At the r²SCAN+rVV10 level, CaLa6Se8 in Fm-3m shows a unscreened plasma energy of free electrons of 3.81 eV, a lowest plasmon of 1.60 eV, a width of clear window above plasmon of 0.00 eV, a sunlight absorbed by an opaque piece of 65 %, a daylight through a 10 nm film of 78 % and a mean interband ε2 from 800 to 2500 nm of 1.7.
According to DFT (r2SCAN), Ti2Co4GaGe in R-3m has a unscreened plasma energy of free electrons of 2.74 eV, a lowest plasmon of 17.13 eV, a sunlight absorbed by an opaque piece of 50 %, a daylight through a 10 nm film of 14 %, a width of hyperbolic range of 0.00 eV and a mean interband ε2 from 800 to 2500 nm of 14.
At the DFT (r2SCAN) level, Y3RhIr2Sn3 in P-62m shows a unscreened plasma energy of free electrons of 3.56 eV, a least unscreened plasma energy over polarisations of 2.81 eV, a lowest plasmon of 14.90 eV, a sunlight absorbed by an opaque piece of 50 %, a daylight through a 10 nm film of 25 % and a width of hyperbolic range of 0.00 eV.
According to DFT (r2SCAN), tetragonal ZrPt5Zn4 in P4/mmm has a unscreened plasma energy of free electrons of 5.43 eV, a least unscreened plasma energy over polarisations of 4.61 eV, a lowest plasmon of 19.01 eV, a plasmonic quality −ε1/ε2 at 633 nm of 0.52, a sunlight absorbed by an opaque piece of 36 % and a daylight through a 10 nm film of 29 %.